Relaxed structures from a DFT study of these cases:
- interstitial Cl in Ni3Si (Pm-3m)
- a neutral Ni vacancy in Ni3Si (Pm-3m)
- Cl trapped at a vacancy of Ni in Ni3Si (Pm-3m)
- a neutral Si vacancy in Ni3Si (Pm-3m)
- Cl trapped at a vacancy of Si in Ni3Si (Pm-3m)
- Cl migration by the interstitial mechanism in Ni3Si (Pm-3m)

They can include metastable forms, forms that only their symmetry keeps from distorting, and reference structures, such as a clean host or a free molecule. Many lattices were held, and may come from another functional. Learned potentials proposed many of the starting structures, and made any amorphous part.

A supercell (1 Cl, 81 Ni and 27 Si atoms), relaxed in r2SCAN:
109
Lattice="10.3966 0 0 0 10.3966 0 0 0 10.3966" pbc="T T T"
Si 3.48 6.922 0.005
Ni 5.229 8.64 0
Ni 1.739 8.755 0.05
Cl 2.075 1.392 1.398
Ni 1.799 6.878 1.636
Ni 5.11 0.048 1.726
Ni 6.985 1.636 1.669
Ni 1.622 3.541 1.711
Ni 8.615 3.47 1.729
Ni 5.561 3.557 1.727
Ni 3.517 5.072 1.729
Ni 6.985 5.331 1.739
Ni 10.373 5.252 1.727
Ni 5.168 6.923 1.737
Ni 8.649 6.96 1.738
Ni 10.372 8.548 1.735
Ni 6.909 8.688 1.734
Ni 8.7 10.349 1.719
Ni 10.321 1.71 1.841
Ni 3.471 8.672 1.755
Ni 3.789 2.299 1.867
Ni 1.598 10.075 2.299
Ni 5.315 1.733 3.492
Ni 8.613 1.728 3.491
Ni 1.75 1.847 3.542
Si 6.964 3.482 3.528
Si 10.371 3.491 3.49
Ni 1.736 5.248 3.471
Ni 5.232 5.201 3.482
Ni 8.666 5.194 3.469
Si 3.523 6.876 3.454
Si 6.934 6.936 3.474
Si 10.335 6.899 3.483
Ni 5.221 8.656 3.475
Ni 8.627 8.655 3.479
Si 6.92 10.388 3.458
Si 3.479 3.596 3.644
Ni 1.74 8.303 3.557
Si 3.587 10.324 3.567
Si 10.219 10.381 3.597
Ni 1.736 10.342 5.072
Ni 3.51 1.718 5.16
Ni 6.905 1.738 5.214
Ni 5.207 3.477 5.233
Ni 8.671 3.469 5.197
Ni 3.477 5.232 5.244
Ni 6.94 5.199 5.211
Ni 10.393 5.198 5.194
Ni 5.218 6.928 5.202
Ni 8.65 6.921 5.2
Ni 3.478 8.623 5.221
Ni 10.381 8.628 5.203
Ni 6.925 8.652 5.215
Ni 5.22 10.382 5.241
Ni 8.62 10.385 5.235
Ni 10.393 1.728 5.25
Ni 1.736 3.49 5.254
Ni 1.727 6.879 5.332
Ni 1.831 1.664 6.88
Ni 8.535 1.738 6.88
Si 3.474 3.456 6.943
Si 6.927 3.473 6.928
Si 10.379 3.525 6.901
Ni 5.21 5.213 6.935
Ni 8.663 5.21 6.922
Si 3.476 6.935 6.945
Si 6.927 6.934 6.935
Si 10.388 6.928 6.938
Ni 5.198 8.648 6.936
Ni 8.661 8.642 6.93
Ni 1.727 8.695 6.924
Si 0.011 10.339 6.878
Si 3.462 10.38 6.923
Si 6.919 10.386 6.936
Ni 5.173 1.733 6.953
Ni 1.726 5.213 6.96
Ni 10.308 1.724 8.31
Ni 1.73 3.49 8.547
Ni 5.22 -0.001 8.633
Ni 5.206 3.473 8.64
Ni 8.661 3.481 8.63
Ni 3.481 5.238 8.64
Ni 6.932 5.201 8.643
Ni 3.467 8.631 8.641
Ni 6.925 8.664 8.65
Ni 8.641 10.384 8.624
Ni 6.938 1.737 8.693
Ni 10.385 5.233 8.657
Ni 5.212 6.934 8.665
Ni 8.647 6.934 8.652
Ni 1.731 6.953 8.69
Ni 10.389 8.641 8.658
Ni 1.714 10.392 8.674
Ni 3.42 1.725 8.755
Ni 1.177 1.868 10.078
Ni 8.786 1.728 10.344
Si 6.986 3.454 10.338
Si 3.538 3.565 10.275
Ni 1.749 5.16 10.35
Si 3.606 10.256 10.257
Si 10.297 10.278 10.326
Si 6.939 0.004 10.382
Ni 5.194 1.754 10.393
Si 10.266 3.639 10.382
Ni 5.239 5.219 10.386
Ni 8.629 5.242 10.386
Si 0.008 6.943 10.389
Si 6.926 6.944 10.386
Ni 8.623 8.641 10.382

A supercell (1 Cl, 81 Ni and 27 Si atoms), relaxed in r2SCAN:
109
Lattice="10.3966 0 0 0 10.3966 0 0 0 10.3966" pbc="T T T"
Si 6.912 3.495 0.007
Si 10.353 6.963 0.01
Ni 5.195 8.672 0.001
Ni 2.027 3.812 1.342
Ni 10.065 1.37 1.425
Ni 3.53 1.712 1.714
Ni 8.725 3.441 1.725
Ni 5.117 3.52 1.746
Ni 0.013 5.165 1.722
Ni 6.941 5.166 1.73
Ni 3.521 5.432 1.741
Ni 5.267 6.94 1.728
Ni 8.69 6.927 1.731
Ni 3.479 8.619 1.74
Ni 6.911 8.587 1.731
Ni 10.341 8.758 1.747
Ni 1.775 10.321 1.688
Ni 8.401 10.335 1.744
Ni 5.246 10.39 1.738
Ni 6.876 1.825 1.811
Ni 1.649 7 1.837
Cl 1.407 2.079 2.075
Ni 1.742 5.135 3.433
Si 6.905 0.008 3.503
Ni 5.123 1.747 3.517
Ni 8.707 1.724 3.453
Si 3.546 3.548 3.546
Si 6.923 3.474 3.475
Ni 5.228 5.227 3.481
Ni 8.634 5.225 3.467
Si 6.938 6.924 3.476
Si 10.387 6.944 3.476
Si 3.456 6.952 3.497
Ni 5.234 8.623 3.479
Ni 8.634 8.636 3.483
Ni 1.722 8.771 3.526
Si 3.629 10.249 3.476
Si 10.252 3.604 3.607
Si 10.31 10.327 3.551
Ni 2.023 1.341 3.809
Ni 1.742 3.432 5.132
Ni 0.01 1.721 5.167
Ni 6.936 1.73 5.175
Ni 5.228 3.481 5.228
Ni 8.633 3.468 5.229
Ni 0.002 5.222 5.223
Ni 3.47 5.208 5.209
Ni 6.933 5.208 5.208
Ni 1.735 6.921 5.159
Ni 5.203 6.928 5.216
Ni 8.659 6.926 5.206
Ni 3.478 8.647 5.221
Ni 10.383 8.637 5.228
Ni 6.93 8.652 5.215
Ni 5.218 10.384 5.22
Ni 8.646 10.388 5.215
Ni 3.524 1.741 5.426
Ni 1.724 10.337 5.486
Ni 5.266 1.727 6.947
Ni 8.686 1.731 6.928
Si 6.938 3.477 6.926
Si 10.388 3.476 6.943
Ni 1.735 5.156 6.921
Ni 5.204 5.215 6.929
Ni 8.659 5.208 6.928
Si 3.47 6.929 6.928
Si 6.932 6.929 6.93
Si 10.388 6.922 6.922
Ni 1.736 8.58 6.946
Ni 5.203 8.66 6.943
Ni 8.645 8.654 6.931
Si 6.931 10.391 6.934
Si 10.354 0.009 6.962
Ni 1.656 1.838 6.996
Si 3.458 3.495 6.952
Si 3.511 10.366 6.965
Ni 3.476 1.74 8.625
Ni 6.915 1.729 8.599
Ni 5.236 3.479 8.624
Ni 8.636 3.482 8.635
Ni 3.479 5.221 8.646
Ni 10.383 5.228 8.638
Ni 1.737 6.945 8.578
Ni 10.383 8.625 8.627
Ni 1.727 10.385 8.609
Ni 8.642 10.386 8.648
Ni 5.193 0 8.674
Ni 10.345 1.748 8.744
Ni 6.931 5.214 8.654
Ni 5.205 6.942 8.659
Ni 8.645 6.93 8.658
Ni 3.467 8.67 8.67
Ni 6.92 8.661 8.66
Ni 1.724 3.527 8.772
Si 3.628 3.48 10.248
Si 10.392 10.247 10.24
Ni 1.759 1.688 10.326
Ni 8.435 1.742 10.338
Si 10.313 3.549 10.325
Ni 1.725 5.488 10.337
Ni 5.239 1.739 10.391
Ni 5.22 5.219 10.385
Ni 8.648 5.21 10.39
Si 6.932 6.932 10.392
Si 3.512 6.965 10.363
Ni 1.726 8.608 10.385
Ni 8.64 8.651 10.387
Si 3.486 10.374 10.375
Si 6.902 10.367 10.36

A supercell (1 Cl, 81 Ni and 27 Si atoms), relaxed in r2SCAN:
109
Lattice="10.3966 0 0 0 10.3966 0 0 0 10.3966" pbc="T T T"
Si 3.471 6.921 0.008
Ni 5.206 8.665 0.004
Ni 5.087 0.07 1.733
Cl 2.326 1.54 1.735
Ni 7 1.54 1.732
Ni 10.232 1.851 1.732
Ni 4.002 2.59 1.734
Ni 1.614 3.539 1.731
Ni 8.488 3.503 1.732
Ni 5.847 3.575 1.734
Ni 3.541 5.067 1.733
Ni 10.363 5.236 1.732
Ni 6.963 5.481 1.733
Ni 1.835 6.89 1.734
Ni 5.092 6.969 1.732
Ni 8.673 6.96 1.733
Ni 10.376 8.455 1.733
Ni 6.915 8.696 1.733
Ni 3.403 8.777 1.732
Ni 1.322 10.2 1.73
Ni 8.783 10.336 1.732
Ni 5.283 1.743 3.506
Ni 8.662 1.718 3.509
Si 10.309 3.526 3.476
Ni 1.739 5.202 3.472
Ni 5.249 5.211 3.477
Ni 8.641 5.219 3.477
Si 3.471 6.921 3.458
Si 10.389 6.915 3.492
Si 6.932 6.968 3.491
Ni 1.729 8.624 3.49
Ni 5.206 8.664 3.463
Ni 8.642 8.651 3.478
Si 6.923 10.383 3.473
Ni 1.466 1.736 3.6
Si 6.995 3.459 3.626
Si 3.563 10.267 3.621
Si 10.303 10.331 3.574
Si 3.507 3.606 3.674
Ni 3.456 1.72 5.102
Ni 1.718 3.478 5.226
Ni 8.683 3.472 5.227
Ni 6.941 5.208 5.233
Ni 10.391 5.205 5.191
Ni 3.469 5.253 5.238
Ni 1.716 6.924 5.209
Ni 5.215 6.934 5.187
Ni 8.658 6.931 5.209
Ni 3.472 8.617 5.237
Ni 10.38 8.648 5.216
Ni 6.924 8.66 5.202
Ni 1.735 10.366 5.207
Ni 5.218 10.387 5.246
Ni 8.628 10.383 5.222
Ni 6.925 1.733 5.256
Ni 10.362 1.716 5.334
Ni 5.202 3.483 5.255
Ni 1.817 1.716 6.931
Ni 5.124 1.732 6.932
Ni 8.617 1.726 6.931
Si 0.002 3.489 6.932
Si 3.449 3.465 6.932
Si 6.943 3.474 6.932
Ni 1.715 5.207 6.931
Ni 5.203 5.235 6.931
Ni 8.682 5.21 6.931
Si 3.465 6.935 6.932
Si 6.93 6.942 6.932
Si 10.392 6.92 6.931
Ni 1.718 8.649 6.93
Ni 5.207 8.638 6.931
Ni 8.649 8.649 6.93
Si 3.462 10.384 6.932
Si 6.929 10.378 6.932
Si 10.389 10.364 6.931
Ni 10.362 1.716 8.531
Ni 6.925 1.732 8.609
Ni 1.718 3.478 8.636
Ni 5.203 3.483 8.61
Ni 8.683 3.472 8.634
Ni 6.941 5.209 8.63
Ni 3.469 5.253 8.624
Ni 3.471 8.617 8.626
Ni 10.38 8.648 8.645
Ni 5.218 10.387 8.618
Ni 8.629 10.383 8.639
Ni 10.391 5.205 8.673
Ni 1.716 6.924 8.651
Ni 5.214 6.934 8.678
Ni 8.658 6.931 8.653
Ni 6.924 8.659 8.662
Ni 1.735 10.366 8.656
Ni 3.456 1.72 8.762
Si 6.995 3.459 10.238
Si 3.506 3.606 10.189
Si 3.561 10.267 10.242
Ni 1.469 1.735 10.264
Si 10.303 10.331 10.288
Ni 5.282 1.743 10.357
Ni 8.662 1.718 10.352
Si 10.309 3.526 10.386
Ni 1.739 5.204 10.391
Ni 5.249 5.21 10.388
Ni 8.64 5.22 10.387
Si 10.389 6.915 10.371
Si 6.932 6.968 10.372
Ni 1.727 8.621 10.372
Ni 8.643 8.651 10.386
Si 6.923 10.382 10.389

A supercell (1 Cl, 81 Ni and 27 Si atoms), relaxed in r2SCAN:
109
Lattice="10.3966 0 0 0 10.3966 0 0 0 10.3966" pbc="T T T"
Si 3.464 6.897 0.005
Ni 3.467 8.636 1.632
Ni 1.544 10.316 1.622
Ni 5.388 10.315 1.623
Ni 6.974 1.724 1.717
Ni 10.354 1.724 1.717
Ni 3.463 2.457 1.724
Ni 1.477 3.549 1.723
Ni 5.45 3.549 1.723
Ni 8.664 3.496 1.728
Ni 3.465 5.046 1.73
Ni 6.973 5.306 1.73
Ni 10.354 5.307 1.729
Ni 1.784 6.917 1.74
Ni 5.145 6.917 1.74
Ni 8.664 6.961 1.728
Ni 6.936 8.594 1.737
Ni 10.392 8.596 1.739
Ni 8.664 10.366 1.732
Cl 3.468 0.51 2.243
Si 3.465 6.913 3.432
Ni 8.664 1.727 3.457
Ni 1.685 1.797 3.479
Ni 5.246 1.797 3.478
Si 6.973 3.484 3.475
Si 10.354 3.484 3.476
Ni 1.714 5.21 3.471
Ni 5.214 5.21 3.471
Ni 8.664 5.213 3.468
Si 6.941 6.936 3.473
Si 10.386 6.937 3.473
Ni 1.766 8.655 3.487
Ni 5.168 8.654 3.487
Ni 8.664 8.672 3.466
Si 0.001 10.394 3.454
Si 6.931 10.394 3.454
Si 3.464 3.569 3.643
Si 3.465 10.25 4.213
Ni 8.665 0.011 5.193
Ni 6.953 1.764 5.199
Ni 10.375 1.764 5.2
Ni 1.726 3.486 5.22
Ni 5.203 3.486 5.22
Ni 8.664 3.469 5.196
Ni 6.947 5.181 5.202
Ni 10.38 5.181 5.202
Ni 3.465 5.265 5.213
Ni 1.664 6.905 5.21
Ni 5.268 6.904 5.211
Ni 8.664 6.924 5.2
Ni 6.958 8.656 5.186
Ni 10.371 8.655 5.186
Ni 1.607 0.01 5.274
Ni 5.324 0.009 5.274
Ni 3.466 1.782 5.287
Ni 3.467 8.45 5.33
Ni 8.663 1.744 6.935
Ni 1.696 1.76 6.946
Ni 5.237 1.759 6.946
Si 6.952 3.47 6.936
Si 10.373 3.47 6.935
Ni 1.716 5.184 6.932
Ni 5.212 5.183 6.932
Ni 8.664 5.197 6.932
Si 6.949 6.919 6.929
Si 10.378 6.919 6.929
Ni 1.674 8.641 6.936
Ni 5.26 8.642 6.937
Ni 8.665 8.659 6.923
Si 3.466 10.38 6.949
Si 6.989 0.002 6.952
Si 10.338 0.002 6.952
Si 3.464 3.505 6.954
Si 3.464 6.854 6.971
Ni 3.466 1.736 8.609
Ni 1.707 6.913 8.639
Ni 5.222 6.912 8.638
Ni 3.466 8.599 8.568
Ni 1.696 10.39 8.622
Ni 5.236 10.39 8.623
Ni 8.664 0.004 8.657
Ni 6.931 1.738 8.681
Ni 10.394 1.737 8.68
Ni 1.716 3.473 8.663
Ni 5.212 3.473 8.664
Ni 8.663 3.465 8.665
Ni 3.465 5.223 8.653
Ni 6.94 5.192 8.661
Ni 10.386 5.192 8.661
Ni 8.665 6.927 8.656
Ni 6.952 8.656 8.665
Ni 10.377 8.658 8.664
Si 3.465 10.287 10.078
Si 3.464 3.55 10.218
Ni 1.729 8.615 10.338
Ni 5.2 8.615 10.338
Si 6.973 0 10.361
Si 10.355 0 10.361
Ni 1.786 1.733 10.388
Ni 5.14 1.732 10.39
Ni 8.664 1.733 10.393
Si 6.955 3.469 10.377
Si 10.37 3.469 10.376
Ni 1.716 5.22 10.39
Ni 5.212 5.221 10.39
Ni 8.664 5.207 10.388
Si 6.942 6.931 10.383
Si 10.384 6.931 10.383
Ni 8.665 8.665 10.395

A supercell (1 Cl, 81 Ni and 27 Si atoms), relaxed in r2SCAN:
109
Lattice="10.3966 0 0 0 10.3966 0 0 0 10.3966" pbc="T T T"
Si 6.931 3.459 0
Ni 1.734 8.685 0.011
Cl 1.731 0.745 0.745
Ni 1.733 6.878 1.607
Ni 6.931 1.709 1.708
Ni 5.205 3.453 1.735
Ni 8.658 3.453 1.735
Ni 3.486 5.219 1.729
Ni 6.931 5.163 1.741
Ni 10.377 5.22 1.728
Ni 3.475 8.63 1.732
Ni 10.39 8.63 1.733
Ni 5.175 10.388 1.717
Ni 8.688 10.388 1.717
Ni 0.035 1.779 1.778
Ni 3.431 1.781 1.78
Ni 5.239 6.921 1.752
Ni 8.623 6.921 1.752
Ni 6.931 8.685 1.754
Ni 1.731 3.603 1.905
Ni 1.734 10.233 2.514
Si 6.931 0.002 3.457
Ni 5.205 1.737 3.451
Ni 8.658 1.737 3.451
Si -0.001 3.51 3.509
Si 3.465 3.51 3.508
Si 6.932 3.467 3.465
Ni 5.204 5.181 3.463
Ni 8.658 5.181 3.463
Ni 1.732 5.32 3.516
Si 3.531 6.9 3.468
Si 6.931 6.911 3.466
Si 10.33 6.901 3.468
Ni 1.733 8.3 3.518
Ni 5.217 8.657 3.474
Ni 8.643 8.657 3.474
Ni 1.731 1.906 3.601
Si 3.656 10.39 3.57
Si 10.208 10.39 3.57
Ni 1.733 10.347 5.058
Ni 5.234 0 5.234
Ni 8.628 -0.001 5.234
Ni 3.486 1.731 5.217
Ni 6.931 1.743 5.162
Ni 10.377 1.73 5.218
Ni 5.204 3.465 5.18
Ni 8.658 3.465 5.18
Ni 3.478 5.209 5.207
Ni 6.93 5.19 5.189
Ni 10.384 5.21 5.208
Ni 5.214 6.918 5.191
Ni 8.647 6.919 5.191
Ni 3.478 8.644 5.206
Ni 6.93 8.649 5.196
Ni 10.385 8.644 5.206
Ni 1.732 3.518 5.318
Ni 1.732 6.927 5.314
Ni 1.733 1.609 6.876
Ni 5.239 1.754 6.92
Ni 8.623 1.754 6.92
Si 3.531 3.469 6.899
Si 6.931 3.467 6.91
Si 10.331 3.469 6.9
Ni 5.214 5.192 6.917
Ni 8.647 5.192 6.917
Ni 1.732 5.315 6.926
Si 3.477 6.932 6.931
Si 6.931 6.922 6.92
Si 10.385 6.933 6.931
Ni 5.2 8.64 6.914
Ni 8.664 8.639 6.914
Ni 1.733 8.706 6.937
Si 0.011 10.388 6.914
Si 3.455 10.388 6.914
Si 6.932 10.39 6.9
Ni 1.733 3.519 8.299
Ni 3.475 1.734 8.628
Ni 10.39 1.734 8.629
Ni 3.478 5.208 8.643
Ni 6.93 5.197 8.648
Ni 10.385 5.207 8.643
Ni 5.2 6.915 8.639
Ni 8.664 6.915 8.638
Ni 3.483 8.645 8.644
Ni 6.932 8.627 8.625
Ni 10.382 8.646 8.644
Ni 5.27 10.388 8.585
Ni 8.595 10.388 8.584
Ni 1.734 0.013 8.684
Ni 6.931 1.755 8.684
Ni 5.217 3.475 8.656
Ni 8.643 3.475 8.656
Ni 1.733 6.938 8.704
Ni 1.734 2.515 10.232
Si 3.768 10.245 10.243
Si 10.094 10.245 10.244
Ni 1.733 5.059 10.345
Ni 5.175 1.718 10.387
Ni 8.688 1.718 10.387
Si 3.655 3.571 10.389
Si 10.208 3.571 10.388
Ni 5.234 5.236 10.395
Ni 8.628 5.235 10.395
Si 0.011 6.916 10.386
Si 3.455 6.916 10.387
Si 6.932 6.901 10.388
Ni 5.27 8.586 10.387
Ni 8.595 8.585 10.387
Si 6.932 10.386 10.385

A supercell (1 Cl, 81 Ni and 27 Si atoms), relaxed in r2SCAN:
109
Lattice="10.3966 0 0 0 10.3966 0 0 0 10.3966" pbc="T T T"
Si 6.945 3.496 0.001
Si 10.263 3.545 0.006
Ni 5.208 5.231 0.005
Ni 8.648 5.22 0.002
Si 3.44 6.93 0
Ni 5.298 8.525 0.008
Ni 1.651 8.639 0.004
Cl 2.122 0.424 0.507
Ni 0.018 1.7 1.708
Ni 6.94 1.751 1.746
Ni 5.196 3.472 1.74
Ni 8.678 3.46 1.741
Ni 3.469 5.214 1.732
Ni 6.935 5.17 1.743
Ni 10.386 5.217 1.736
Ni 1.723 6.889 1.652
Ni 10.366 8.66 1.74
Ni 8.638 10.392 1.737
Ni 3.462 1.784 1.79
Ni 5.231 6.907 1.777
Ni 8.643 6.92 1.75
Ni 3.485 8.609 1.758
Ni 6.942 8.652 1.776
Ni 5.249 10.392 1.769
Ni 1.72 3.554 1.854
Ni 1.709 10.279 2.398
Si 6.946 0.003 3.492
Ni 5.204 1.741 3.472
Ni 8.674 1.746 3.459
Si 3.458 3.506 3.499
Si 6.933 3.476 3.471
Si 10.394 3.49 3.482
Ni 5.199 5.182 3.47
Ni 8.663 5.188 3.468
Ni 1.73 5.277 3.508
Si 3.503 6.9 3.48
Si 6.934 6.909 3.474
Si 10.354 6.909 3.473
Ni 1.73 8.371 3.528
Ni 5.212 8.66 3.487
Ni 8.656 8.655 3.483
Si 10.233 0.008 3.551
Ni 1.719 1.898 3.56
Si 3.613 10.391 3.552
Ni 1.729 10.368 5.057
Ni 5.213 0.005 5.241
Ni 8.646 0.002 5.224
Ni 3.472 1.738 5.213
Ni 6.935 1.747 5.168
Ni 10.385 1.741 5.219
Ni 5.2 3.473 5.181
Ni 8.663 3.472 5.187
Ni 3.473 5.208 5.21
Ni 6.931 5.195 5.195
Ni 10.387 5.207 5.207
Ni 5.207 6.918 5.191
Ni 8.653 6.922 5.195
Ni 3.471 8.652 5.211
Ni 6.928 8.653 5.196
Ni 10.393 8.651 5.215
Ni 1.73 3.513 5.29
Ni 1.732 6.921 5.302
Si 0.005 -0.001 6.908
Si 3.441 0 6.922
Si 6.949 -0.001 6.867
Ni 1.728 1.651 6.891
Ni 5.232 1.783 6.906
Ni 8.637 1.756 6.917
Si 3.499 3.48 6.909
Si 6.933 3.478 6.912
Si 10.359 3.476 6.913
Ni 5.206 5.193 6.921
Ni 8.653 5.197 6.923
Ni 1.732 5.283 6.934
Si 3.471 6.937 6.94
Si 6.928 6.919 6.92
Si 10.388 6.932 6.933
Ni 5.193 8.627 6.911
Ni 8.659 8.644 6.914
Ni 1.742 8.707 6.944
Ni 1.731 3.518 8.406
Ni 5.315 0.007 8.514
Ni 3.488 1.738 8.614
Ni 10.357 1.733 8.641
Ni 5.19 6.912 8.635
Ni 8.663 6.914 8.647
Ni 6.933 8.613 8.621
Ni 10.355 8.655 8.644
Ni 8.573 10.393 8.594
Ni 1.657 0.016 8.65
Ni 6.941 1.785 8.654
Ni 5.203 3.488 8.661
Ni 8.661 3.485 8.656
Ni 3.47 5.211 8.658
Ni 6.927 5.197 8.655
Ni 10.394 5.215 8.655
Ni 1.741 6.949 8.693
Ni 3.482 8.698 8.691
Ni 1.696 2.296 10.264
Si 4.077 10.296 10.27
Si 10.058 10.305 10.286
Ni 8.642 1.744 10.39
Ni 5.247 1.779 10.392
Si 3.574 3.535 10.389
Ni 1.729 5.082 10.362
Si 0.002 6.913 10.395
Si 6.946 6.871 10.395
Ni 8.587 8.598 10.392
Si 6.94 10.389 10.387

A supercell (1 Cl, 80 Ni and 27 Si atoms), relaxed in r2SCAN:
108
Lattice="10.3966 0 0 0 10.3966 0 0 0 10.3966" pbc="T T T"
Cl 1.731 1.731 0.664
Ni 6.929 1.732 1.697
Ni 5.206 3.475 1.725
Ni 8.653 3.475 1.725
Ni 3.475 5.206 1.725
Ni 6.93 5.202 1.749
Ni 10.387 5.206 1.724
Ni 1.733 6.929 1.697
Ni 5.203 6.93 1.749
Ni 8.659 6.93 1.748
Ni 3.476 8.653 1.725
Ni 6.931 8.659 1.748
Ni 10.386 8.653 1.723
Ni 5.207 10.386 1.724
Ni 8.654 10.386 1.723
Ni 3.518 1.73 1.833
Ni 10.34 1.731 1.832
Ni 1.731 3.517 1.833
Ni 1.731 10.34 1.832
Ni 5.226 1.731 3.47
Ni 8.633 1.731 3.47
Si 3.486 3.485 3.507
Si 6.931 3.47 3.469
Si 10.375 3.485 3.507
Ni 1.731 5.225 3.47
Ni 5.194 5.193 3.47
Ni 8.67 5.194 3.47
Si 3.471 6.93 3.469
Si 6.932 6.931 3.467
Si 10.391 6.93 3.469
Ni 1.732 8.632 3.47
Ni 5.194 8.669 3.47
Ni 8.669 8.669 3.469
Si 3.486 10.374 3.507
Si 6.931 10.391 3.469
Si 10.375 10.375 3.507
Ni 1.73 1.73 3.553
Ni 5.199 0 5.204
Ni 8.663 0 5.203
Ni 3.477 1.731 5.215
Ni 6.93 1.731 5.189
Ni 10.385 1.731 5.216
Ni 1.732 3.476 5.215
Ni 5.2 3.464 5.202
Ni 8.662 3.464 5.202
Ni 0.001 5.199 5.204
Ni 3.465 5.199 5.202
Ni 6.931 5.2 5.19
Ni 1.732 6.929 5.189
Ni 5.201 6.93 5.19
Ni 8.662 6.931 5.19
Ni 0.001 8.662 5.203
Ni 3.465 8.662 5.202
Ni 6.931 8.662 5.19
Ni 1.732 10.384 5.216
Si 0.006 0.006 6.943
Si 3.458 0.005 6.943
Si 6.931 -0.001 6.909
Ni 1.731 1.731 6.948
Ni 5.219 1.732 6.929
Ni 8.639 1.732 6.929
Si 0.006 3.458 6.943
Si 3.458 3.458 6.942
Si 6.93 3.465 6.909
Ni 1.732 5.219 6.929
Ni 5.199 5.199 6.914
Ni 8.663 5.198 6.914
Si 0 6.93 6.909
Si 3.466 6.93 6.909
Si 6.931 6.931 6.916
Ni 1.732 8.638 6.929
Ni 5.199 8.663 6.914
Ni 8.664 8.663 6.915
Ni 5.224 3.475 8.637
Ni 8.635 3.475 8.637
Ni 3.476 5.223 8.637
Ni 6.93 5.205 8.636
Ni 10.387 5.223 8.637
Ni 5.205 6.929 8.636
Ni 8.657 6.93 8.635
Ni 3.476 8.634 8.637
Ni 10.387 8.635 8.638
Ni 6.93 8.657 8.635
Ni 5.223 10.386 8.637
Ni 8.636 10.386 8.638
Ni 3.467 1.731 8.674
Ni 6.928 1.732 8.689
Ni 10.393 1.731 8.675
Ni 1.732 3.466 8.674
Ni 1.732 6.928 8.689
Ni 1.732 10.393 8.675
Si 3.609 3.609 10.313
Si 10.251 3.608 10.313
Si 3.608 10.251 10.313
Si 10.252 10.252 10.313
Si 6.93 0.005 10.392
Ni 5.145 1.732 10.393
Ni 8.712 1.732 10.392
Si 6.93 3.459 10.393
Ni 1.732 5.144 10.393
Ni 5.241 5.24 10.387
Ni 8.621 5.241 10.386
Si 0.005 6.93 10.392
Si 3.46 6.929 10.393
Si 6.931 6.931 10.389
Ni 5.242 8.62 10.386
Ni 8.621 8.62 10.386
Ni 1.732 8.711 10.392

A supercell (1 Cl, 81 Ni and 26 Si atoms), relaxed in r2SCAN:
108
Lattice="10.3966 0 0 0 10.3966 0 0 0 10.3966" pbc="T T T"
Si 3.464 -0.001 0
Si 6.932 -0.001 0
Ni 5.198 1.731 0
Ni 1.794 1.794 0
Ni 8.602 1.794 0
Si 0 3.463 0
Si 3.475 3.474 0
Si 6.921 3.474 0
Ni 1.732 5.197 0
Ni 5.198 5.198 0
Ni 8.664 5.197 0
Si 0 6.93 0
Si 3.474 6.921 0
Si 6.922 6.921 0
Ni 1.794 8.601 0
Ni 8.602 8.601 0
Ni 5.198 8.663 0
Cl 10.394 10.39 0.002
Ni 5.198 -0.001 1.733
Ni 3.477 1.742 1.743
Ni 6.919 1.742 1.743
Ni 1.743 3.476 1.743
Ni 5.198 3.469 1.733
Ni 8.654 3.476 1.743
Ni 0 5.197 1.732
Ni 3.47 5.198 1.733
Ni 6.926 5.197 1.733
Ni 1.743 6.918 1.743
Ni 5.198 6.926 1.732
Ni 8.653 6.918 1.743
Ni 3.477 8.653 1.743
Ni 6.919 8.653 1.743
Ni 1.794 -0.001 1.794
Ni 8.602 -0.001 1.794
Ni 0 1.793 1.795
Ni 0 8.601 1.794
Si 0 -0.001 3.465
Si 3.474 -0.001 3.475
Si 6.922 -0.001 3.475
Ni 1.743 1.742 3.478
Ni 5.198 1.731 3.47
Ni 8.654 1.742 3.478
Si 0 3.474 3.475
Si 3.469 3.468 3.469
Si 6.927 3.468 3.469
Ni 1.732 5.198 3.47
Ni 5.198 5.198 3.468
Ni 8.664 5.197 3.47
Si 0 6.921 3.474
Si 3.469 6.927 3.469
Si 6.928 6.927 3.469
Ni 1.742 8.653 3.478
Ni 5.198 8.663 3.47
Ni 8.654 8.653 3.478
Ni 1.732 -0.001 5.199
Ni 8.664 -0.001 5.199
Ni 0 1.731 5.199
Ni 3.47 1.731 5.198
Ni 6.926 1.731 5.199
Ni 1.732 3.469 5.198
Ni 5.198 3.467 5.199
Ni 8.664 3.469 5.199
Ni 0 5.197 5.198
Ni 3.467 5.198 5.199
Ni 6.929 5.198 5.199
Ni 1.732 6.926 5.199
Ni 5.198 6.928 5.198
Ni 8.664 6.926 5.199
Ni 0 8.663 5.199
Ni 3.47 8.663 5.198
Ni 6.927 8.663 5.199
Ni 5.198 10.395 5.198
Si 0 -0.001 6.933
Si 3.475 -0.001 6.922
Si 6.921 -0.001 6.922
Ni 1.743 1.742 6.919
Ni 5.198 1.731 6.927
Ni 8.653 1.742 6.92
Si 0 3.474 6.922
Si 3.469 3.468 6.928
Si 6.927 3.468 6.928
Ni 1.732 5.197 6.927
Ni 5.198 5.198 6.929
Ni 8.664 5.197 6.927
Si 0 6.921 6.922
Si 3.469 6.927 6.928
Si 6.927 6.927 6.928
Ni 1.743 8.653 6.92
Ni 5.198 8.663 6.927
Ni 8.653 8.653 6.92
Ni 1.794 -0.001 8.602
Ni 8.601 -0.001 8.603
Ni 0 1.793 8.602
Ni 0 8.601 8.603
Ni 5.198 -0.001 8.665
Ni 3.477 1.742 8.654
Ni 6.919 1.742 8.654
Ni 1.743 3.476 8.654
Ni 5.198 3.469 8.664
Ni 8.654 3.476 8.654
Ni 0 5.197 8.665
Ni 3.47 5.197 8.664
Ni 6.926 5.197 8.665
Ni 1.743 6.918 8.654
Ni 5.198 6.926 8.665
Ni 8.654 6.918 8.654
Ni 3.477 8.653 8.654
Ni 6.919 8.652 8.654
